* the aqueous cleavage of the Si-Br bond of Si(SiH3)3-Br (a cluster model of silicon after a halogen's etch) by HF2⁻, 3 further explicit waters, etchant at 1 mol/L, associative path: PBE0-D3(BJ)/SMD//B3LYP-D4 (remark: this method missed its lab check) Gibbs free energy of the intermediate (adduct) relative to the separated reactants at 25 °C -11.5 kJ/mol, Gibbs free energy change from the separated reactants to the product complex at 25 °C -25.0 kJ/mol
* HBr attack on an In(OH)2(H2O)-OIn(OH)2(H2O) cluster representing In2O3 with In–O bond rupture in aqueous medium, 3 further explicit waters, etchant at 1 mol/L, its parts already together, a path on which the metal first binds the new group: LC-ωPBE-D3(BJ)/SMD//B3LYP-D4 (remark: this method missed its lab check; a structure keeps a stray imaginary mode; includes the metal's uptake of water; the metal may hold too few waters; forms with a further bridge, which can be much lower, were left out) Gibbs free energy of the intermediate (bond intact, new non-water ligand on the metal) relative to the separated reactants at 25 °C -114.1 kJ/mol
* acid-promoted hydrolysis of the Si–C linkage in Si(OH)F2–CH2SiH3 (model compound for SiC or SiCO) with aqueous H3O⁺, 3 further explicit waters, etchant at 1 mol/L, associative path: ωB97M-V/C-PCM//B3LYP-D4 (remark: this method missed its lab check; a structure keeps a stray imaginary mode; probably too high, as the hydronium must stay beside the bond) Gibbs free energy of the intermediate (adduct) relative to the separated reactants at 25 °C 68.4 kJ/mol
* HCl attack on a Si(OH)3-OSiH3 cluster representing SiO2 with Si–O bond rupture in aqueous medium, 3 further explicit waters, etchant at 1 mol/L, its parts already together, associative path: DLPNO-CCSD(T)/CBS//B3LYP-D4 plus ωB97M-V/SMD solvation (remark: this method missed its lab check; a structure keeps a stray imaginary mode) Gibbs free energy of the intermediate (adduct) relative to the separated reactants at 25 °C 79.9 kJ/mol